First-principles data

Q: What does DFT (r2SCAN) give for a free-standing 1.09 nm thick (110) film of Ir (space group Fm-3m) (slab of 8 atomic layers, ordered F adlayer (9.5 atoms/nm²) on the top surface) (remark: magnetic here, unlike the bulk, perhaps spuriously; functionals differ widely on its moments)?
A: The largest atomic moment, m_max is 0.38 Bohr magnetons, the algebraically smallest magnetic moment on any atom (largest moment defined as positive) is -0.01 Bohr magnetons and the sum of local magnetic moments per 9-atom cell is 0.61 Bohr magnetons.

Q: What does r2SCAN on rescaled PBEsol geometries give for a free-standing 0.73 nm thick (110) film of Co (space group Fm-3m) (6-atomic-layer-thick film)?
A: The largest atomic moment, m_max is 1.98 Bohr magnetons, the algebraically smallest magnetic moment on any atom (largest moment defined as positive) is 1.82 Bohr magnetons and the sum of local magnetic moments per 6-atom cell is 11.38 Bohr magnetons.

Q: What does PBEsol on rescaled r2SCAN geometries give for a free-standing 1.33 nm diameter [111] nanowire of Ir-Al compound IrAl (space group Pm-3m) (54-atom Al27Ir27 repeat unit) (remark: functionals differ widely on its moments; its moments gain little, and may vanish with more k-points)?
A: The largest atomic moment, m_max is 0.00 Bohr magnetons.

Task: estimate the PBEsol on rescaled r2SCAN geometries result for a free-standing 0.7 nm thick (10-10) film of Ru (space group P6_3/mmc) (6-layer slab, Ru-terminated on both sides with an as-cut outer interlayer spacing of 0.78 Å, ordered Cl adlayer on the top surface at 8.7 atoms/nm²) (remark: functionals differ widely on its moments).
Answer: largest atomic moment, m_max 0.00 Bohr magnetons

Q: What does r2SCAN on rescaled PBEsol geometries give for a free-standing 0.86 nm diameter [100] nanowire of Pt (space group Fm-3m) (15 atoms/cell)?
A: The largest atomic moment, m_max is 0.34 Bohr magnetons, the algebraically smallest magnetic moment on any atom (largest moment defined as positive) is 0.04 Bohr magnetons and the sum of local magnetic moments per 15-atom cell is 2.62 Bohr magnetons.

Q: What does DFT (r2SCAN) give for cleavage through a sheet of interstitial H in the (111) plane of Ge (space group Fd-3m) (1 H per 2 primitive in-plane unit cells (planar density 3.58 × 10¹⁴ cm⁻²), electrically neutral cell, fracture plane between layers initially 2.46 Å apart)?
A: The largest local moment μ_max for a cleavage gap opened by 0.25 Å without relaxation is 0.15 Bohr magnetons, the largest local moment μ_max for a cleavage gap opened by 0.45 Å without relaxation is 0.19 Bohr magnetons, the largest local moment μ_max for a cleavage gap opened by 0.65 Å without relaxation is 0.21 Bohr magnetons, the largest local moment μ_max for a cleavage gap opened by 0.9 Å without relaxation is 0.23 Bohr magnetons, the largest local moment μ_max for a cleavage gap opened by 1.4 Å without relaxation is 0.24 Bohr magnetons and the largest local moment μ_max for a cleavage gap opened by 2.2 Å without relaxation is 0.25 Bohr magnetons.

Task: estimate the DFT (r2SCAN) result for a free-standing 1.1 nm thick (111) film of Rh (space group Fm-3m) (slab of 5 atomic layers, ordered N adlayer (8 atoms/nm²) on the top surface) (remark: magnetic here, unlike the bulk, perhaps spuriously; functionals differ widely on its moments; the adsorbed layer is unstable against desorbing as molecules).
Answer: largest atomic moment, m_max 0.46 Bohr magnetons, algebraically smallest magnetic moment on any atom (largest moment defined as positive) -0.13 Bohr magnetons and sum of local magnetic moments per 11-atom cell 0.82 Bohr magnetons

Q: What does DFT (PBEsol) give for a free-standing 1.31 nm diameter [110] nanowire of Co-Al compound CoAl (space group Pm-3m) (48-atom Al24Co24 repeat unit)?
A: The largest atomic moment, m_max is 1.24 Bohr magnetons, the algebraically smallest magnetic moment on any atom (largest moment defined as positive) is -0.07 Bohr magnetons and the sum of local magnetic moments per 48-atom cell is 7.62 Bohr magnetons.

Q: What does DFT (r2SCAN) give for a free-standing 0.69 nm thick (112) film of Al3Ti (space group I4/mmm) (D022 structure, 3 atomic layers) (remark: magnetic here, unlike the bulk, perhaps spuriously; functionals differ widely on its moments)?
A: The largest atomic moment, m_max is 0.82 Bohr magnetons, the algebraically smallest magnetic moment on any atom (largest moment defined as positive) is -0.01 Bohr magnetons and the sum of local magnetic moments per 12-atom cell is 1.97 Bohr magnetons.

Q: What does RPBE on rescaled r2SCAN geometries give for a free-standing 1.24 nm diameter [100] nanowire of TaAs (space group I41md) (24 atoms per repeat, as Ta12As12) (remark: partly reconstructed from the ideal cut; its moments gain little, and may vanish with more k-points)?
A: The largest atomic moment, m_max is 0.21 Bohr magnetons, the algebraically smallest magnetic moment on any atom (largest moment defined as positive) is -0.17 Bohr magnetons and the sum of local magnetic moments per 24-atom cell is 0.03 Bohr magnetons.

Q: What does DFT (r2SCAN) give for cleavage on the (311) plane of Si (space group Fd-3m) (bulk interplanar distance at the cut d = 0.41 Å)?
A: The largest local moment μ_max for a cleavage gap opened by 3.6 Å without relaxation is 0.13 Bohr magnetons and the maximum local magnetic moment at large rigid separation is 0.16 Bohr magnetons.

Task: estimate the PBEsol on rescaled r2SCAN geometries result for a free-standing 0.84 nm thick (110) film of Ru-Al compound RuAl (space group Pm-3m) (4-atomic-layer-thick film) (remark: functionals differ widely on its moments).
Answer: largest atomic moment, m_max 0.00 Bohr magnetons

Q: What does PBEsol on rescaled r2SCAN geometries give for a free-standing 1.19 nm diameter [10-10] nanowire of tungsten carbide WC (space group P-6m2) (54-atom W27C27 repeat unit)?
A: The largest atomic moment, m_max is 0.11 Bohr magnetons, the algebraically smallest magnetic moment on any atom (largest moment defined as positive) is 0.00 Bohr magnetons and the sum of local magnetic moments per 54-atom cell is 0.39 Bohr magnetons.

Task: estimate the PBEsol on rescaled r2SCAN geometries result for a free-standing 0.44 nm diameter [100] nanowire of niobium arsenide NbAs (space group I4_1md) (3-atom NbAs2 repeat unit).
Answer: largest atomic moment, m_max 0.83 Bohr magnetons, algebraically smallest magnetic moment on any atom (largest moment defined as positive) -0.06 Bohr magnetons and sum of local magnetic moments per 3-atom cell 0.71 Bohr magnetons

Task: estimate the PBEsol on rescaled r2SCAN geometries result for a free-standing 1.33 nm diameter [110] nanowire of Ta (space group Im-3m) (36 atoms/cell) (remark: functionals differ widely on its moments).
Answer: largest atomic moment, m_max 0.00 Bohr magnetons

Task: estimate the DFT (r2SCAN) result for a free-standing 0.63 nm diameter [111] nanowire of titanium nitride TiN (space group Fm-3m) (24-atom Ti12N12 repeat unit) (remark: magnetic here, unlike the bulk, perhaps spuriously).
Answer: largest atomic moment, m_max 0.45 Bohr magnetons, algebraically smallest magnetic moment on any atom (largest moment defined as positive) -0.03 Bohr magnetons and sum of local magnetic moments per 24-atom cell 2.39 Bohr magnetons